{"compound": "HfSSe", "system": "sheet, +1.6% biaxial strain in its plane", "method": "MACE-MPA-0 (machine-learned potential)", "E_strained − E_unstrained [meV per atom]": 5.020, "average in-plane stress (tensile positive) [N/m]": 1.215}
{"compound": "Zr3TiO8", "space_group": "I-42m", "system": "+1.5% biaxial strain in the (001) plane", "method": "GGA-PBE", "E_strained − E_unstrained [meV per atom]": 7.326, "mean in-plane stress (negative in compression) [GPa]": 6.767}
{"compound": "rock-salt sodium iodide", "system": "biaxially strained by +1.2% in the (001) plane", "method": "LDA", "E_strained − E_unstrained [meV per atom]": 1.379, "mean in-plane stress (negative in compression) [GPa]": 0.574}
{"compound": "ZrGeSi2O8", "space_group": "I-4", "system": "+1.5% biaxial strain in the (001) plane", "method": "GGA-PBEsol", "E_strained − E_unstrained [meV per atom]": 5.582, "mean in-plane stress (negative in compression) [GPa]": 6.495}
{"compound": "tetragonal ordered Hf0.5Zr0.5GeO4", "space_group": "I-4", "system": "ε_biax = +2.25% in the (100) plane, all other strains zero", "method": "SevenNet-l3i5 (machine-learned potential)", "E_strained − E_unstrained [meV per atom]": 14.94, "mean in-plane stress (negative in compression) [GPa]": 9.402}
{"compound": "cubic tungsten hexachloride", "space_group": "Im-3m", "system": "biaxially strained by +0.5% in the (001) plane", "method": "LDA", "E_strained − E_unstrained [meV per atom]": -0.324, "mean in-plane stress (negative in compression) [GPa]": 0.165}
{"compound": "orthorhombic GeSiTi", "space_group": "F222", "system": "uniaxial ε_[001] = +3%, ε⊥ = 0", "method": "PET-OMat-S (machine-learned potential)", "E_strained − E_unstrained [meV per atom]": 12.56, "applied uniaxial stress (σ > 0 for tension) [GPa]": 8.335}
{"compound": "Mg2Cd2SeTe3", "space_group": "Cm", "system": "-1.6% uniaxial strain along [001]", "method": "PET-OMAD-S+D3(BJ) (machine-learned potential)", "E_strained − E_unstrained [meV per atom]": 0.769, "applied uniaxial stress (σ > 0 for tension) [GPa]": -0.491}
{"compound": "orthorhombic AlRu5Ta2Ti2", "space_group": "Amm2", "system": "uniaxially strained by +1% along [001]", "method": "GGA-PBEsol", "E_strained − E_unstrained [meV per atom]": 1.223, "applied uniaxial stress (σ > 0 for tension) [GPa]": 2.837}
{"compound": "orthorhombic Ta2W", "space_group": "Fmmm", "system": "uniaxially strained by +0.75% along [100]", "method": "EAM (force field)", "E_strained − E_unstrained [meV per atom]": 0.553, "applied uniaxial stress (σ > 0 for tension) [GPa]": 1.377}
{"compound": "Hf2Si2SeS", "space_group": "P4mm", "system": "+1.5% uniaxial strain along [001], other dimensions held", "method": "rev-vdW-DF2", "E_strained − E_unstrained [meV per atom]": 1.594, "applied uniaxial stress (σ > 0 for tension) [GPa]": 1.964}
{"compound": "orthorhombic CoMnP", "space_group": "Pnma", "system": "ε_biax = -2.25% in the (001) plane, all other strains zero", "method": "MACE-MPA-0 (machine-learned potential)", "E_strained − E_unstrained [meV per atom]": 11.55, "mean in-plane stress (negative in compression) [GPa]": -7.538}
{"compound": "trigonal ordered In0.75Ga0.25Se", "space_group": "P3m1", "system": "ε_biax = +2% in the (0001) plane, all other strains zero", "method": "PET-OMAD-S+D3(BJ) (machine-learned potential)", "E_strained − E_unstrained [meV per atom]": 6.178, "mean in-plane stress (negative in compression) [GPa]": 1.780}
{"compound": "tetragonal ordered SrZr0.5Ti0.5O3", "space_group": "I4/m", "system": "biaxially strained by -3% in the (110) plane", "method": "GGA-PBEsol", "E_strained − E_unstrained [meV per atom]": 30.22, "mean in-plane stress (negative in compression) [GPa]": -13.01}
{"compound": "cubic HfOs", "space_group": "Pm-3m", "system": "biaxially strained by +1% in the (111) plane", "method": "MACE-MPA-0 (machine-learned potential)", "E_strained − E_unstrained [meV per atom]": 4.476, "mean in-plane stress (negative in compression) [GPa]": 4.118}
{"compound": "orthorhombic ordered Zr0.5Ti0.5O2", "space_group": "Cmmm", "system": "biaxially strained by -0.8% in the (100) plane", "method": "PET-OMAD-S (machine-learned potential)", "E_strained − E_unstrained [meV per atom]": 2.391, "mean in-plane stress (negative in compression) [GPa]": -4.218}